DFT results

| crystal | symmetry | functional | remark | B/G ratio | speed of longitudinal sound waves [km s⁻¹] | v_t [km s⁻¹] | average speed of sound [km s⁻¹] | Debye temperature (Θ_D) [K] | κ_L,min [W/(m·K)] |
|---|---|---|---|---|---|---|---|---|---|
| tetragonal IrFe3 | P4/mmm, #123 | r2SCAN | metallic, and in good metals electrons carry most of the heat | 2.20 | 5.45 | 2.90 | 3.24 | 413 | 1.2 |